{"formula": "Ir(111) under 3% of biaxial compression", "xc": "r2SCAN+rVV10", "ε_d (surface-layer Ir, E_F = 0) [eV]": -2.58}